Simulation summary

initially bare Al(100), then modified (added Cl: 18.9 per nm²), recoil ejection of AlCl2 from the surface, kick along the outward normal to the group AlCl2 as a whole, which has 2 Al-Cl bonds to the surface and whose Al lies 1.30 Å below the highest atom, 1.27 nm² cell at 0 K by r2SCAN -> mean length of its Al-Cl bonds to the surface (before the kick) 2.26 Å, mean Al-Cl bond length within the group (before the kick) 2.06 Å, total Bader charge of the group (before the kick) 0.82 e, Bader charge of the kicked Al (before the kick) 2.37 e, mean Bader charge of the Cl bonded to it (before the kick) -0.83 e